DFT results

When tetragonal TiCu<sub>2</sub>Sn (I4/mmm) (lattice fixed to that of TiPd<sub>2</sub>Sn) is calculated with DFT (r2SCAN), the in-plane ρλ product is 12.56 10⁻¹⁶ Ω m² and the ρ × λ parallel to the c axis is 11.00 10⁻¹⁶ Ω m². We ran DFT (LDA) on monoclinic InGaP<sub>2</sub>O<sub>8</sub> (C2) and found that its minimum optical phonon frequency ω<sub>min</sub> at the Γ point (imaginary modes negative) is 63.62 1/cm. We ran r2SCAN+SOC on tetragonal LaZr<sub>2</sub>N<sub>3</sub> (I4/mmm) and found that its V/N is 14.2 A^3/atom. When monoclinic Cu<sub>2</sub>HgPbSSe<sub>3</sub> (Cm) is calculated with r2SCAN+SOC, the ΔE<sub>f</sub> is -0.27 eV atom⁻¹.